DFT results

Ru(CO)4* dissociation into Ru(CO)3* and CO* on O-precovered Ru(0001) (7.9 O/nm²), supercell area of 1.02 nm² by r2SCAN+rVV10//rev-vdW-DF2 (remark: the same calculation in rev-vdW-DF2 missed its lab check on clean surfaces' barriers) → activation barrier from the adsorbed reactant 0.21 eV, reverse activation barrier from the separately adsorbed products 0.33 eV, energy of the transition state relative to the gas-phase reactant -3.00 eV
diamond cubic Si (Fd-3m, #227), vacancy–zinc defect pair (V_{Si}–Zn_{Si}), total magnetic moment 0 μB for q = 0 and 1 μB for q = -1 by DD-r2SCAN (remark: it has rearranged away from the named sites) → transition level above valence band (0/-1) 0.69 eV, transition level below conduction band (0/-1) 0.46 eV
amorphous AlOF model, reaction Al* + 3 F* + 2 Hhfac(g) → Al vacancy + AlF(hfac)2(g) + 2 HF(g) at a top Al atom (originally bonded to 4 F and 2 O), rebuilt surface geometry, in-plane cell area 1.39 nm² by RPBE//r2SCAN+rVV10 (remark: r2SCAN+rVV10 missed its lab check on which materials etch; one site of one small amorphous model) → overall reaction energy per atom removed 2.58 eV
non-crystalline In–Ga–Zn oxide with [In]:[Ga]:[Zn] = 2:1:1, O atom (bonded to 2 In and 2 Ga; to 1 In and 2 Ga without the defect; 2.87 Å from the defect) at an O vacancy (charge +2; the missing O was bonded to 2 In and 1 Ga; nearest metals In at 2.3 Å, Ga at 2.4 Å, In at 2.4 Å, In at 2.7 Å and Ga at 3.5 Å) by HSE06 on r2SCAN geometries (remark: such values missed their lab check; a learned potential made the glass; includes a lasting rearrangement of the glass) → quadrupole coupling C_Q of ¹⁷O -2.47 MHz
gas-phase reaction ZrFCl3 → ZrFCl2 + Cl by a collision-limit estimate on PBE0-D3(BJ) (remark: not checked against measurements) → log10 of an upper bound on the high-pressure rate constant in s⁻¹ (200 °C) -35.5, log10 of an upper bound on the high-pressure rate constant in s⁻¹ (300 °C) -26.3, log10 of an upper bound on the high-pressure rate constant in s⁻¹ (400 °C) -19.9
Pt (Fm-3m, #225), suspended (110)-oriented film, 1.8 nm in thickness,, 13 monolayers, 300 K, transport along [1-10] by PBEsol + non-self-consistent spin-orbit coupling (remark: not checked against measurements) → ballistic conductance per width (Fermi level shifted by -0.2 eV) 32.4 G₀/nm, ballistic conductance per width (Fermi level shifted by -0.1 eV) 32.5 G₀/nm, ballistic conductance per width (Fermi level shifted by +0.1 eV) 29.2 G₀/nm, ballistic conductance per width (Fermi level shifted by +0.2 eV) 27.8 G₀/nm
hydroxylated monoclinic HfO2(-111) surface (2.3 terminal OH/nm², 2.3 bridging OH/nm²), C atom (bonded to H, 2 C and Zr; one of 5 alike) of intact adsorbed ZrCp(NMe2)3, coverage 0.76 × 10¹⁴ cm⁻² by r2SCAN+rVV10 → bond length C-H 1.08 Å, shortest bond length C-C 1.41 Å, longest bond length C-C 1.42 Å, bond length C-Zr 2.56 Å, height above the adsorbate-free surface's top heavy atom 3.9 Å
SrAg2Ge2 (I4/mmm), r2SCAN structure by LAK → ballistic conductance per area (across the (001) plane) 0.519 ×10¹⁵ S/m², ballistic conductance per area (across the (100) plane) 0.423 ×10¹⁵ S/m², ballistic conductance per area (across the (110) plane) 0.429 ×10¹⁵ S/m², ballistic conductance per area (across the (101) plane) 0.440 ×10¹⁵ S/m², ballistic conductance per area (across the (111) plane) 0.433 ×10¹⁵ S/m²